DFT results

| Crystal | Symmetry | System | Functional | Remark | Result | experiment |
|---|---|---|---|---|---|---|
| bromellite (beryllia) | - | start: r²SCAN | GW (G0W0 from r²SCAN) | - | theoretical energy band gap 11.18 eV | band gap = 10.59 eV (wurtzite) |
| In4LaBa3(103) surface | P4/mmm, #123 | - | DFT-PBEsol | - | E_vac − EF 2.89 eV | - |
| ZnNiDy | P-62m, #189 | - | DFT-r2SCAN | - | compression modulus 97 GPa | - |
| Fe3Li2SbO8 | P6_3mc, #186 | - | r²SCAN+U | - | formation energy from the elements -1.85 eV per atom | - |
| Cd8HgMg7Te8Se8 | P1, #1 | - | HSEsol | - | theoretical energy band gap 1.51 eV | - |
| CdAlSbS | Pna21 | - | DFT-HSE06 | - | theoretical energy band gap 2.01 eV | - |
| Ti2CN | P4/mmm | (001) surface | BEEF-vdW, on RPBE's structures | - | ΔE_ads of H* (DFT, BEEF-vdW) 0.02 eV; ΔE_OH* (BEEF-vdW) -0.52 eV; ΔΔE_ads(H − OH) from DFT with BEEF-vdW 0.54 eV | - |
| Ti4Zr4Pb7BaO24 | Fmm2, #42 | - | r²SCANh | - | theoretical Eg^SOC 3.29 eV; mass density 7.78 g/cm3; energy relative to competing phases 33 meV atom⁻¹ | - |
| Rh6Ga19 | C2/m | - | revTPSS | - | volume 15.8 Å3/atom | - |
| MnBeNaF5 | C2/c, #15 | - | r²SCAN+U | - | largest atom-resolved magnetic moment 4.16 μ_B; saturation magnetisation μ_0M_s 0.00 T; energy advantage of parallel spin alignment over the best alternative arrangement -9 meV per magnetic atom | - |
| strontium azide | Fddd, #70 | - | HSE06 with spin-orbit coupling where it matters, averaged at 300 K, over all directions | - | HSE06 mean hole effective mass mh* 4.88 mₑ | - |
| Ga16Pd7Zr6(331) surface | Fm-3m, #225 | - | DFT-r2SCAN | - | specific surface energy 1.32 J/m2 | - |
| Ba2HfTiO6 | P4mm | - | RPA on RPBE's orbitals, for r²SCAN+rVV10's lowest face | - | surface formation energy calculated within the random-phase approximation (RPA) 1.28 J/m2 | - |
| Zr2N(101) surface | P4_2/mnm, #136 | - | DFT-PBEsol | - | specific surface energy 2.37 J/m2 | - |
| inverse perovskite SnLa3N | - | - | DFT-r2SCAN | - | compression modulus 75 GPa | - |
| KRbTeO3 | P-3, #147 | - | DFT-r2SCAN | - | mass density 3.91 g/cm3; energy relative to competing phases -5 meV atom⁻¹; E_coh 3.69 eV per atom | - |
| Fe3GaAl2 | P63/mmc | - | DFT-r2SCAN | - | largest atom-resolved magnetic moment 2.39 μ_B; saturation magnetisation μ_0M_s 0.00 T; abs((N_↑ − N_↓)/(N_↑ + N_↓)) at EF 0.00 %; energy advantage of parallel spin alignment over the best alternative arrangement -11 meV per magnetic atom | - |
| Mn3Ni34O40 | I4/mmm, #139 | - | r²SCAN+U | - | modulus of rigidity 100 GPa; tensile modulus 256 GPa | - |
| TcMoHf(112) surface | Imma, #74 | - | DFT-r2SCAN | - | specific surface energy 2.84 J/m2 | - |
| NpSc6O12 | R-3, #148 | - | DFT-r2SCAN | - | elongation of the equilibrium morphology 1; equilibrium crystal shape (ECS) flatness 1.24; proportion of the equilibrium particle surface occupied by the dominant facet type 45 %; Wulff-shape surface energy Σγ_hkl A_hkl/ΣA_hkl 1.14 J/m2; ΔEf (5 nm particle) -3.576 eV per atom; sphericity (Wulff construction) 0.88 | - |
| MoCr7Sr8O32 | P1, #1 | - | DFT-r2SCAN | - | total magnetic moment per atom 0.00 μ_B/atom | - |
| Gd4Na5Si4O16F | I-4, #82 | - | DFT-r2SCAN | the magnetic order is undecided | largest atom-resolved magnetic moment 6.87 μ_B; saturation magnetisation μ_0M_s 0.00 T; energy advantage of parallel spin alignment over the best alternative arrangement -1 meV per magnetic atom | - |
| RuSb7As24Te48 | Cm, #8 | - | r²SCAN+rVV10 | - | volume 30.9 Å3/atom | - |
| Mo8Zr7MnO32 | P1, #1 | - | DFT-HSE06 | - | volume 10.7 Å3/atom | - |
| Ca2PtO4 | Pbam | (110) surface | DFT-r2SCAN | - | specific surface energy 1.24 J/m2 | - |
| V5Ir | Cmmm | - | DFT-r2SCAN | - | total magnetic moment per atom 0.00 μ_B/atom | - |
| SnGd2Se5 | Pbam, #55 | - | DFT-r2SCAN | the magnetic order is undecided | total magnetic moment per atom 0.00 μ_B/atom | - |
| 1T-PtS2 | P-3m1 | neutral S vacancy | DFT-r2SCAN | - | net moment change per monovacancy (ΔM_vac) 0.00 μ_B | - |
| ZnY6Ge2S14 | P3, #143 | - | DFT-HSE06 | - | theoretical minimum direct band gap 3.04 eV | - |
| Hf3Ca2O8 | C2/m, #12 | Cu interstitial defect | the study of a defect (r²SCAN, against HSE06's band edges) | - | E_form (mid-gap Fermi level, growth conditions favoring the defect) 1.52 eV; interstitial formation energy at mid-gap (elemental reference) 1.52 eV | - |
| BaReN3 | C2/c | - | DFT-r2SCAN | - | compression modulus 64 GPa | - |
| triclinic tungsten(VI) oxide | P-1, #2 | F interstitial defect | the study of a defect (r²SCAN, against HSE06's band edges) | - | E_form (mid-gap Fermi level, growth conditions favoring the defect) 2.59 eV; interstitial formation energy at mid-gap (elemental reference) 0.12 eV | - |